DFT results

Within DD-PBE0 on HSE06 geometries, a complex of a fluorine interstitial defect and substitutional niobium on the zirconium site in monoclinic zirconia [P21/c] (charge -1, spin 1/2, about C1 symmetry, nucleus: Zr with 7 O at 2.06 to 2.24 Å, 3.42 Å from the atom with the most spin) (remark: hardly checked against measurements for such a metal; the isotropic part lacks core polarization) is found to have a ⁹¹Zr anisotropic hyperfine coupling constant b (A∥ = a + 2b) of 0.47 MHz.